Calculated properties

Within transition-state theory on r2SCAN+rVV10, the reaction HfCl4 → HfCl3* + Cl* at a full inhibitor layer of thiophene (bound by thiophene → C4H4S*; 2.5 per nm²) on clean Ru(0001) surface (supercell area 1.57 nm², p_gas = 10 Pa) (remark: not checked against measurements; an unconfirmed saddle; with estimated vibrations) is found to have an Arrhenius activation energy E_a with the adsorbed state as initial state, T = 250 °C of 0.21 eV, a log10 of the first-order pre-exponential factor for reaction of the adsorbed species in s⁻¹ at 250 °C of 13.1, a common logarithm of the forward reaction rate coefficient (per second, from the adsorbed state) at 250 °C of 11.1, a decadic logarithm of the reverse reaction rate constant, k in s⁻¹, at 250 °C of 10.5 and a log10 of the site-normalised forward rate (s⁻¹) at 250 °C, reverse step neglected of 4.1. Within transition-state theory on rev-vdW-DF2//r2SCAN+rVV10, the reaction O-H* + MoO2Cl2 → O-MoO2Cl* + HCl at a full inhibitor layer of butylphosphonic acid (bound by BuPO3H2 + OH* → PC4H10O3* + H2O; 3.4 per nm²), less one molecule per cell, on amorphous MoO3 with 4.1 OH per nm² (a model of molybdenum's native oxide) (1.46 nm² cell, gas at 10 Pa) (remark: not checked against measurements; from a constrained structure, not a true saddle; one patch of a glass that a learned potential made; the products lie above the transition state; the reference layer relaxed to a lower form; with estimated vibrations) is found to have an Arrhenius activation energy E_a with the adsorbed state as initial state, T = 400 °C of 0.66 eV, a common logarithm of the forward reaction rate coefficient (per second, from the adsorbed state) at 400 °C of 8.3 and a log10 of the reactive sticking coefficient at 400 °C of -5.9. The reaction O-H* + AlEt3 → O-AlEt2* + C2H6 (AlEt3 = triethylaluminium) on SiOCH model surface of methylated a-SiO2 (2.8 Si-CH3/nm², 1.4 OH/nm²) (supercell area 1.45 nm², p_gas = 10 Pa) was studied in transition-state theory on ωB97M-V//r2SCAN+rVV10 (remark: r2SCAN+rVV10 missed its lab check on sticking probabilities; one patch of a glass that a learned potential made; the slab may have a lower form), where its Arrhenius activation energy E_a with the adsorbed state as initial state, T = 250 °C equals 0.36 eV, its common logarithm of the forward reaction rate coefficient (per second, from the adsorbed state) at 250 °C equals 9.7, its decadic logarithm of the reverse reaction rate constant, k in s⁻¹, at 250 °C equals -5.6 and its log10 of the reactive sticking coefficient at 250 °C equals -0.2. The reaction C3H9OSi* + H2 → C3H10OSi + H* at a full inhibitor layer of (dimethylamino)trimethylsilane (bound by SiMe3(NMe2) + H* → SiC3H9* + C2H7N; 3.9 per nm²) on a-Ta2O5 (4.7 OH/nm²) (supercell area 1.27 nm², p_gas = 10 Pa) was studied in transition-state theory on HSE06-D3(BJ)//r2SCAN+rVV10 (remark: r2SCAN+rVV10 missed its lab check on layers' densities and losses; one patch of a glass that a learned potential made; the slab has a lower form), where its Arrhenius activation energy E_a with the adsorbed state as initial state, T = 250 °C equals 1.52 eV, its common logarithm of the forward reaction rate coefficient (per second, from the adsorbed state) at 250 °C equals -5.1, its decadic logarithm of the reverse reaction rate constant, k in s⁻¹, at 250 °C equals 12.9 and its log10 of the reactive sticking coefficient at 250 °C equals -17.5. Within transition-state theory on HSE06-D3(BJ)//r2SCAN+rVV10, the reaction Ge-H* + SiH3Cl → Ge-Cl* + SiH4 on Ge(100)-(2×1), with one H on each dimer atom (1.28 nm² cell, gas at 10 Pa) (remark: r2SCAN+rVV10 missed its lab check on sticking probabilities; a lower path may exist) is found to have an Arrhenius activation energy E_a with the adsorbed state as initial state, T = 250 °C of 1.61 eV, a common logarithm of the forward reaction rate coefficient (per second, from the adsorbed state) at 250 °C of -2.8, a decadic logarithm of the reverse reaction rate constant, k in s⁻¹, at 250 °C of -1.7 and a log10 of the reactive sticking coefficient at 250 °C of -15.1. Within transition-state theory on optB88-vdW//r2SCAN+rVV10, the reaction [C2H5O]* + MoO2Cl2 → Cl* + [C2H5O]MoO2Cl at a full inhibitor layer of ethanol (bound by EtOH → C2H5O* + ½ H2; 6.7 per nm²) on TiN(100) (clean surface) (supercell area 1.78 nm², p_gas = 10 Pa) (remark: not checked against measurements; its electronic state is in doubt; the adsorbed precursor is ionized, so this holds only at about one per cell; with estimated vibrations) is found to have an Arrhenius activation energy E_a with the adsorbed state as initial state, T = 400 °C of 1.70 eV and a common logarithm of the forward reaction rate coefficient (per second, from the adsorbed state) at 400 °C of -2.2. Within transition-state theory on r2SCAN+rVV10, the reaction Si(nPr)(OMe)3 → Si(nPr)(OMe)2* + OMe* (Si(nPr)(OMe)3 = trimethoxy(propyl)silane) on bare C54-TiSi2(001) (1.57 nm² cell, gas at 10 Pa) (remark: this method missed its lab check on sticking probabilities; a lower, reacted state exists; includes a rearrangement of the surface; the slab has a lower form) is found to have an Arrhenius activation energy E_a with the adsorbed state as initial state, T = 250 °C of 0.21 eV, a log10 of the first-order pre-exponential factor for reaction of the adsorbed species in s⁻¹ at 250 °C of 11.9, a common logarithm of the forward reaction rate coefficient (per second, from the adsorbed state) at 250 °C of 9.9 and a log10 of the site-normalised forward rate (s⁻¹) at 250 °C, reverse step neglected of 4.3. The reaction O-H* + Hf(MeCp)2Me(OMe) → O-Hf(MeCp)2Me* + MeOH (Hf(MeCp)2Me(OMe) = methoxo(methyl)bis(methylcyclopentadienyl)hafnium) on hydroxylated m-ZrO2(-111) with 4.5 bridging OH/nm² (supercell area 1.33 nm², p_gas = 10 Pa) was studied in transition-state theory on r2SCAN+rVV10 (remark: this method missed its lab check on sticking probabilities; a lower path may exist; includes a rearrangement of the surface), where its Arrhenius activation energy E_a with the adsorbed state as initial state, T = 250 °C equals 0.52 eV, its log10 of the first-order pre-exponential factor for reaction of the adsorbed species in s⁻¹ at 250 °C equals 13.6 and its common logarithm of the forward reaction rate coefficient (per second, from the adsorbed state) at 250 °C equals 8.5. Within transition-state theory on rev-vdW-DF2//r2SCAN+rVV10, the reaction [C4H9S]* + Ru(EtCp)2 → EtCp* + [C4H9S]Ru(EtCp) (Ru(EtCp)2 = bis(ethylcyclopentadienyl)ruthenium) at a full inhibitor layer of butanethiol (bound by BuSH + OH* → C4H9S* + H2O; 5.6 per nm²) on OH-covered Cu2O(100) (5.6 bridging OH per nm²), a model for native Cu oxide (supercell area 1.43 nm², p_gas = 10 Pa) (remark: not checked against measurements; a surface atom is drawn up, over an unknown barrier; an inhibitor lifts off the surface, over an unknown barrier; crowded by its periodic images; from a constrained structure, not a true saddle; with estimated vibrations) is found to have an Arrhenius activation energy E_a with the adsorbed state as initial state, T = 250 °C of 6.06 eV and a common logarithm of the forward reaction rate coefficient (per second, from the adsorbed state) at 250 °C of -44.3. The reaction [C6H6N]* + HfCp2Cl2 → Cl* + [C6H6N]Hf(C5H5)2Cl (HfCp2Cl2 = dichlorobis(cyclopentadienyl)hafnium) at a full inhibitor layer of aniline (bound by aniline → C6H6N* + ½ H2; 5.4 per nm²) on bare Cu(111) (1.48 nm² cell, gas at 10 Pa) was studied in transition-state theory on r2SCAN+rVV10 (remark: not checked against measurements; a higher saddle may lie on the way; a surface atom is drawn up, over an unknown barrier; an inhibitor lifts off the surface, over an unknown barrier; an unconfirmed saddle; with estimated vibrations), where its Arrhenius activation energy E_a with the adsorbed state as initial state, T = 250 °C equals 2.30 eV, its log10 of the first-order pre-exponential factor for reaction of the adsorbed species in s⁻¹ at 250 °C equals 12.6, its common logarithm of the forward reaction rate coefficient (per second, from the adsorbed state) at 250 °C equals -9.6, its decadic logarithm of the reverse reaction rate constant, k in s⁻¹, at 250 °C equals 2.9 and its log10 of the reactive sticking coefficient at 250 °C equals -23.7. The reaction [C6H6N]* + MoO2Cl2 → Cl* + [C6H6N]MoO2Cl at a full inhibitor layer of aniline (bound by aniline + OH* → C6H6N* + H2O; 4.3 per nm²) on a-InGaZnO4 (6.9 OH/nm²) (supercell area 1.16 nm², p_gas = 10 Pa) was studied in transition-state theory on r2SCAN+rVV10 (remark: not checked against measurements; from a constrained structure, not a true saddle; one patch of a glass that a learned potential made; the slab has a lower form; with estimated vibrations), where its Arrhenius activation energy E_a with the adsorbed state as initial state, T = 400 °C equals 0.73 eV, its log10 of the first-order pre-exponential factor for reaction of the adsorbed species in s⁻¹ at 400 °C equals 12.7, its common logarithm of the forward reaction rate coefficient (per second, from the adsorbed state) at 400 °C equals 7.3, its decadic logarithm of the reverse reaction rate constant, k in s⁻¹, at 400 °C equals 5.5 and its log10 of the reactive sticking coefficient at 400 °C equals -5.6. Within transition-state theory on optB88-vdW//r2SCAN+rVV10, the reaction EtOH → OEt* + H* (by O-H scission, opening one of the surface's Si-Si bonds; EtOH = ethanol) on Si(100)-(2×1):H with one H per dimer atom (supercell area 1.18 nm², p_gas = 10 Pa) (remark: r2SCAN+rVV10 missed its lab check on sticking probabilities) is found to have an Arrhenius activation energy E_a with the adsorbed state as initial state, T = 250 °C of 1.06 eV, a common logarithm of the forward reaction rate coefficient (per second, from the adsorbed state) at 250 °C of 1.4, a decadic logarithm of the reverse reaction rate constant, k in s⁻¹, at 250 °C of -4.9 and a log10 of the reactive sticking coefficient at 250 °C of -11.3.